Crystal  Symmetry  Theory  Result
BaZrSe3  Pnma  HSE06 hybrid DFT  calculated band gap 1.37 eV
zirconium copper silicide (ZrCuSi)  Pnma  r2SCAN meta-GGA  crystallographic density Dx 6.56 g cm⁻³; ΔE vs. competing phases -33 meV/atom; cohesive energy per atom 5.46 eV atom⁻¹; electronic DOS g(EF) 0.39 per eV per atom
NaScF4  P3  DFT (PBEsol)  crystallographic density Dx 3.78 g cm⁻³
CH₃PCl₃  P1  r2SCAN meta-GGA  net spin moment 0.00 Bohr magnetons per atom
V2Ni7Ge  C2/m  r2SCAN meta-GGA  excess of occupied over unoccupied states in the immediate vicinity of EF -7 %; min(DOS just below EF, DOS just above EF) 0.58 per eV per atom
Rb3La2Sb3  Pmmn  r²SCAN+rVV10  ΔHf -0.84 eV atom⁻¹
lithium indium fluoride (LiIn₂F₇)  Aem2  r2SCAN meta-GGA  crystallographic density Dx 4.01 g cm⁻³; ΔE vs. competing phases 25 meV/atom; cohesive energy per atom 4.12 eV atom⁻¹
IrAu4Zn5  Amm2  r2SCAN meta-GGA  V/N 15.2 A^3/atom
CsInGe2Te6  P1  r²SCAN+rVV10  V/N 36.6 A^3/atom
strontium europium hydride (SrEuH₄)  P2₁/m  r²SCAN+rVV10  maximum magnetic moment on an individual atom 6.60 μB; magnetisation μ0M 0.98 T; E(lowest non-FM order) − E(FM) 1 meV per magnetic atom
nickel scandium titanium oxide (NiSc₂TiO₆)  R3  r²SCAN+U  crystallographic density Dx 4.46 g cm⁻³; ΔE vs. competing phases 48 meV/atom
CoNiSn  P63/mmc  r2SCAN meta-GGA  calculated band gap 0.00 eV